{"formula": "WMoS4", "case": "sheet, +2% uniaxial strain in its plane, at right angles to a shortest lattice vector, other dimensions held", "xc": "vdW-DF-cx", "ionization energy [eV]": 5.87}
{"formula": "W3MoGeSi7", "sg": "Pm, No. 6", "case": "(010) biaxial strain, ε = -3%", "xc": "LAK", "DOS within ~0.4 eV of EF [states/eV per atom]": 0.090}